HSE06 gives CsGd₂CuTe₄ (cesium gadolinium copper telluride) (space group C2/m, no. 12) a calculated band gap of 1.0 eV. r2SCAN gives Zr₂MoCd intermetallic (space group Fm-3m, no. 225) a bulk modulus B of 131 GPa. r2SCAN predicts that the (110) face of As₂Cu₅O₁₀ (space group P-1, no. 2) has a surface energy per unit area of 0.5 J m-2. r2SCAN predicts that antiperovskite trisodium oxybromide has a net magnetization of 0.0 μB per atom.